Calculated properties

optB88-vdW//rev-vdW-DF2 predicts that MoHCl3* → MoCl3* + H* on Mo(110) (remark: the same calculation in rev-vdW-DF2 missed its lab check; further bonds break past the saddle) has an activation energy (Ea) relative to the adsorbed reactant state of 0.69 eV.
RPBE//rev-vdW-DF2 predicts that the reaction Ru(CH2CHCHCH2)(PhEt)* → Ru(CH2CHCHCH)(PhEt)* + H* on Ru(10-15) (PhEt: ethylbenzene) has an activation energy (Ea) relative to the adsorbed reactant state of 0.88 eV and an ETS relative to the gas-phase reactant of -0.88 eV.